Computed values

Task: estimate the BEEF-vdW on rev-vdW-DF2 geometries result for an ordered monolayer of the phosphonic acid C11H26NO3P (R-PO(OH)2 → RPO3H* + H*, R = 11-aminoundecyl, H* on a surface anion) on bare (10-10) surface of GaN (grafting density 3.04 molecules/nm², 1 per simulation cell) (remark: this kind of calculation missed its lab check; such changes were mostly too negative; protons moved, so the layer isn't quite the equation's product).
Answer: WF shift vs. uncoated substrate (flat-band vacuum-level step) -0.06 eV

Task: estimate the BEEF-vdW on rev-vdW-DF2 geometries result for an ordered monolayer of the sulfonic acid C10H5F17O3S (R-SO3H → RSO3* + H*, R = 1H,1H,2H,2H-perfluorodecyl, H* on a surface anion) on TiO2 (anatase, (101) surface, no adsorbates) (grafting density 3.45 molecules/nm², 2 per simulation cell) (remark: this kind of calculation missed its lab check; such changes were mostly too negative).
Answer: WF shift vs. uncoated substrate (flat-band vacuum-level step) 0.64 eV

Q: What does optB88-vdW on rev-vdW-DF2 geometries give for an ordered monolayer of the thiol C8H18S (R-SH → RS* + H*, R = octyl, H* on a surface anion) on bare MgO(100) (4.55 molecules per nm², 2 per cell) (remark: this kind of calculation missed its lab check; such changes were mostly too negative; protons moved, so the layer isn't quite the equation's product)?
A: The WF shift vs. uncoated substrate (flat-band vacuum-level step) is 0.70 eV.

Task: estimate the BEEF-vdW on rev-vdW-DF2 geometries result for an ordered monolayer of the carboxylic acid C5H10O2 (R-COOH → RCOO* + ½ H2, R = butyl) on bare CoSi2(111), ending in a Si-Co-Si trilayer (grafting density 3.28 molecules/nm², 2 per simulation cell) (remark: this kind of calculation missed its lab check; such changes were mostly too negative).
Answer: coating-induced work function change -2.11 eV